{"compound": "tetragonal In₃Cu₃SiSe₈", "space_group": "P-4", "method": "r2SCAN+rVV10", "average Bader volume of Cu [Å^3]": 15.5, "average Bader volume of In [Å^3]": 20.8, "average Bader volume of Si [Å^3]": 9.1, "average Bader volume of Se [Å^3]": 30.8}
{"compound": "triclinic ferric vanadate", "space_group": "P-1", "method": "r2SCAN+U", "average Bader volume of Fe [Å^3]": 8.1, "average Bader volume of V [Å^3]": 7.5, "average Bader volume of O [Å^3]": 15.5}
{"compound": "monoclinic CrK₂RbCl₆", "space_group": "P2₁/c", "method": "r2SCAN+U+rVV10", "average Bader volume of Rb [Å^3]": 27.4, "average Bader volume of K [Å^3]": 21.7, "average Bader volume of Cr [Å^3]": 9.2, "average Bader volume of Cl [Å^3]": 33.3}
{"compound": "tetragonal Rh₂PrGe₂", "space_group": "I4/mmm", "method": "r²SCAN", "average Bader volume of Pr [Å^3]": 19.9, "average Bader volume of Rh [Å^3]": 18.7, "average Bader volume of Ge [Å^3]": 17.1}
{"compound": "hexagonal Ni₂Y₂Te", "space_group": "P-6m2", "method": "r²SCAN", "average Bader volume of Y [Å^3]": 16.2, "average Bader volume of Ni [Å^3]": 19.6, "average Bader volume of Te [Å^3]": 39.2}
{"compound": "monoclinic Ga₃Ag₂Mg₄", "space_group": "C2/m", "method": "r²SCAN", "average Bader volume of Mg [Å^3]": 6.6, "average Bader volume of Ag [Å^3]": 28.4, "average Bader volume of Ga [Å^3]": 27.0}
{"compound": "tetragonal ZnPt₅Ni₂Y₂", "space_group": "P4/mbm", "method": "r²SCAN", "average Bader volume of Y [Å^3]": 13.4, "average Bader volume of Ni [Å^3]": 11.2, "average Bader volume of Pt [Å^3]": 20.2, "average Bader volume of Zn [Å^3]": 12.6}
{"compound": "orthorhombic GaPtSr", "space_group": "Pnma", "method": "r²SCAN", "average Bader volume of Sr [Å^3]": 18.1, "average Bader volume of Pt [Å^3]": 29.4, "average Bader volume of Ga [Å^3]": 18.1}
{"compound": "trigonal Al₂TbGe₂", "space_group": "P-3m1", "method": "r²SCAN", "average Bader volume of Tb [Å^3]": 18.3, "average Bader volume of Al [Å^3]": 9.2, "average Bader volume of Ge [Å^3]": 33.5}
{"compound": "orthorhombic SnZn₂Ti₂", "space_group": "Cmmm", "method": "r²SCAN", "average Bader volume of Ti [Å^3]": 12.6, "average Bader volume of Zn [Å^3]": 16.5, "average Bader volume of Sn [Å^3]": 24.4}
{"compound": "orthorhombic AlRu₂Sc₆", "space_group": "Immm", "method": "r²SCAN", "average Bader volume of Sc [Å^3]": 14.4, "average Bader volume of Ru [Å^3]": 32.3, "average Bader volume of Al [Å^3]": 35.3}
{"compound": "Ir11Zn6B6", "space_group": "Pmmm", "method": "r²SCAN", "average Bader volume of Ir [Å^3]": 16.5, "average Bader volume of Zn [Å^3]": 10.2, "average Bader volume of B [Å^3]": 6.1}
{"compound": "Sr3Ga3N5", "space_group": "P-1", "method": "r²SCAN", "average Bader volume of Sr [Å^3]": 17.7, "average Bader volume of Ga [Å^3]": 10.1, "average Bader volume of N [Å^3]": 17.0}
{"compound": "monoclinic SnSc₆As₂S₃", "space_group": "C2/m", "method": "r²SCAN", "average Bader volume of Sc [Å^3]": 11.2, "average Bader volume of Sn [Å^3]": 33.4, "average Bader volume of As [Å^3]": 29.6, "average Bader volume of S [Å^3]": 26.5}
{"compound": "Pb2CuPuO8", "space_group": "C2/m", "method": "r2SCAN+U", "average Bader volume of Pb [Å^3]": 14.7, "average Bader volume of Cu [Å^3]": 10.4, "average Bader volume of Pu [Å^3]": 13.8, "average Bader volume of O [Å^3]": 14.1}
{"compound": "orthorhombic AuRh₃Zr₄", "space_group": "Imm2", "method": "r²SCAN", "average Bader volume of Zr [Å^3]": 14.0, "average Bader volume of Rh [Å^3]": 22.9, "average Bader volume of Au [Å^3]": 24.9}
{"compound": "C12H20Cl2N2OPt", "space_group": "P-1", "method": "r2SCAN+rVV10", "average Bader volume of N [Å^3]": 9.9, "average Bader volume of H [Å^3]": 6.1, "average Bader volume of Pt [Å^3]": 20.5, "average Bader volume of C [Å^3]": 9.3, "average Bader volume of O [Å^3]": 14.3, "average Bader volume of Cl [Å^3]": 29.3}
{"compound": "Y3Ni2Rh7", "space_group": "R-3m", "method": "r²SCAN", "average Bader volume of Y [Å^3]": 14.6, "average Bader volume of Ni [Å^3]": 12.6, "average Bader volume of Rh [Å^3]": 18.4}
{"compound": "rhombohedral Y₃CeK₄Se₈", "space_group": "R-3m", "method": "r2SCAN+rVV10", "average Bader volume of K [Å^3]": 21.4, "average Bader volume of Ce [Å^3]": 21.0, "average Bader volume of Y [Å^3]": 15.4, "average Bader volume of Se [Å^3]": 39.3}
{"compound": "monoclinic protactinium pentachloride", "space_group": "C2/c", "method": "r2SCAN+rVV10", "average Bader volume of Pa [Å^3]": 17.3, "average Bader volume of Cl [Å^3]": 31.3}
{"compound": "rhombohedral RuY₇Br₁₂", "space_group": "R-3", "method": "r2SCAN+rVV10", "average Bader volume of Y [Å^3]": 16.3, "average Bader volume of Ru [Å^3]": 37.1, "average Bader volume of Br [Å^3]": 37.8}
{"compound": "tetragonal BiZr₃", "space_group": "P4/mmm", "method": "r²SCAN", "average Bader volume of Zr [Å^3]": 20.2, "average Bader volume of Bi [Å^3]": 31.6}
{"compound": "Hf2Zr7Rh2", "space_group": "C2/m", "method": "r²SCAN", "average Bader volume of Hf [Å^3]": 17.2, "average Bader volume of Zr [Å^3]": 22.2, "average Bader volume of Rh [Å^3]": 23.5}
{"compound": "orthorhombic RhNi₃Fe₂", "space_group": "Cmmm", "method": "r²SCAN", "average Bader volume of Fe [Å^3]": 10.5, "average Bader volume of Ni [Å^3]": 11.4, "average Bader volume of Rh [Å^3]": 15.0}